Calculated properties

- hexagonal GaO3Y (P63cm): mBEEF (remark: doubtful: it includes the strain energy of another functional's geometry) energy of formation -3.03 eV per atom
- cubic Al4NbZr (F-43m), hafnium substitutional on zirconium, 1 of 4 replaced: optB88-vdW density of states within about 0.4 eV of the Fermi level 0.429 states/eV per atom
- PtCu3 (Pm-3m), Lu substituting for Pt, 1 in 8: PBEsol density of states within about 0.4 eV of the Fermi level 0.394 states/eV per atom
- SnGe3 (Cmcm), (001) surface, 8.3 Å film, hydrogen-capped: r2SCAN surface energy relative to the bulk and H2 molecules 0.348 J/m²
- Ru5AuGa6 (Immm), neutral Ru vacancy (site 1 of 3), 24-atom cell: SG4 density of states within about 0.4 eV of the Fermi level 0.477 states/eV per atom
- monoclinic PtS6SnTi (Cm), two-dimensional (2D) nanosheet, number of layers: 1: r2SCAN+SOC electron affinity 5.33 eV
- orthorhombic AlHg2RbTe4 (I222): PBEsol volume 35.8 Å³ per atom
- Cs4H5K, slab cut parallel to the (11-20) plane, approximately 9 Å thick, indexed in the ordered unit cell, with Tl on the outermost Cs sites: PBEsol+D3(BJ) ionization potential 3.76 eV